the asymmetric (2 -3 5)/(-1 0 -1) boundary between MnP-type NiSi grains misoriented by 104° with oxygen in interstitial boundary sites (rank 141 among 156 sites, lowest MLIP energy first, solute density 0.79 nm⁻²) was studied in RPBE (remark: not checked against measurements; may depend on the cell's size), where its ΔE<sub>seg</sub> relative to the lowest-energy bulk site in NiSi (negative values favor segregation) equals -0.11 eV. Os on Al's site in alpha-Al2O3 (R-3c) (charge -2, spin 1/2, about C1 symmetry, nucleus: O with 4 Al at 1.79 to 2.08 Å, 4.34 Å from the atom with the most spin) was studied in DFT-HSE06 (remark: this charge is never the stable one), where its N<sub>p</sub>↑ − N<sub>p</sub>↓ in the atom's PAW sphere equals 0.002 electrons. Titanium diffusion via vacancies in Al<sub>3</sub>Ni<sub>2</sub> (P-3m1, trigonal) (Al sublattice, paired with V_Al, rich limits at the elemental references or the onset of spontaneous vacancy formation, other compounds not considered) was studied in optB86b-vdW on r²SCAN geometries (remark: the same calculation in r2SCAN missed its lab check; an upper bound; diffusion in real samples may be far faster), where its E<sub>a</sub> for diffusion, equilibrium c<sub>v</sub>, Ni-rich equals 2.47 eV and its E<sub>a</sub> for diffusion, equilibrium c<sub>v</sub>, Al-rich equals 3.49 eV. An O atom (bonded to 2 In and 1 Ga; 3.11 Å from the defect) at interstitial H (charge +1; as a hydroxyl; nearest metals Ga at 2.6 Å, In at 2.7 Å, In at 2.7 Å, Zn at 3.2 Å and Ga at 3.2 Å) in a-InGaZnO (In:Ga:Zn = 2:3:1) was studied in LAK on r²SCAN geometries (remark: such values missed their lab check; a learned potential made the glass; includes a lasting rearrangement of the glass), where its ¹⁷O quadrupole coupling constant (C_Q) equals 4.76 MHz. Within DD-r²SCAN, a defect pair of a substitutional zinc impurity and a substitutional indium impurity in diamond cubic silicon (Fd-3m, cubic) (total magnetic moment 1 μB for q = 0 and 0 μB for q = -1) (remark: other motions may carry the capture; depends on the cell's size; such barriers missed their lab check, and real ones can be far lower) is found to have an E<sub>b</sub> (Marcus), hole capture, q = -1 of 0.39 eV. Within HISS, a defect pair of a missing gallium atom and aluminum incorporated on the zinc sublattice in IGZO (InGaZnO<sub>4</sub>) (P2/m, monoclinic) (cation-ordered structure, total magnetic moment 1 μB for q = +1 and 0 μB for q = 0) (remark: one charge is never the lowest (negative U); such values missed their lab check) is found to have an E<sub>rel</sub> (q = +1, from the q = 0 geometry) of 1.58 eV, an electron–phonon coupling strength (Huang–Rhys factor) in charge state +1, from the geometry of charge state 0 of 44, an effective vibrational quantum ħΩ at charge +1 along the generalized coordinate Q between charge states +1 and 0 of 33 meV, an E<sub>rel</sub> (q = 0, from the q = +1 geometry) of 1.67 eV, an electron–phonon coupling strength (Huang–Rhys factor) in charge state 0, from the geometry of charge state +1 of 45 and an effective vibrational quantum ħΩ at charge 0 along the generalized coordinate Q between charge states +1 and 0 of 34 meV. Within r²SCAN on HSE06 geometries, Mg on Si's site in 3C-SiC (F-43m) (3C polytype, charge -1, spin 1/2, about C3v symmetry, nucleus: Si with 4 C at 1.88 to 1.89 Å, 4.59 Å from the atom with the most spin, mean of 3 alike) is found to have an atomic spin population (Voronoi partitioning) of 0.005 electrons. Within PBEsol on r²SCAN geometries, tin incorporated on the iridium sublattice in AlIr (Pm-3m, cubic) (remark: not checked against measurements; may not be converged with the cell's size) is found to have a defect formation energy of dissolved Sn, chemical potentials fixed by bulk Sn and bulk Ir of 4.53 eV.